1. Nb at the Σ17 (530)[001] symmetric tilt grain boundary in bcc Mo, one solute atom per 0.87 nm²: r2SCAN (remark: only its sign was checked against measurements) Rice-Wang change in the work of separation per solute atom (negative if embrittling) (solute at its most stable site on either fracture surface) 0.01 eV, change in the work of separation per area (solute at its most stable site on either fracture surface) 0.00 J/m²